Crystal	System	Theory	Remark	Height of its centre of mass above the sheet's mid-plane [Å]	Lateral COM distance from the defect centre [Å]	Acute angle between the molecular axis and the sheet normal [deg]	net molecular charge (Bader) [e]	Shortest O(molecule)–H(sheet) distance [Å]	Molecular O-O bond length [Å]
single O₂ molecule on free-standing monolayer hexagonal BN with a ten-atom hole made of two fused rings, each of the 8 atoms at its rim capped by one H	upper-side physisorbed state, the relaxed defect's two faces being inequivalent and one denoted upper	r2SCAN+rVV10	the molecule can also react with the sheet	1.97	0.05	89	-0.01	2.62	1.224